Simulation summary

We ran RPBE//rev-vdW-DF2 on the surface reaction IrH(PF3)4(ads) → IrH(PF3)3(ads) + PF3(ads) on CO-covered Ir(111) (5.6 CO per nm²) (1.61 nm² cell) (remark: this method puts whole depositions too far uphill; an adsorbed state may be short-lived) and found that its reaction energy with each species adsorbed separately is -0.55 eV.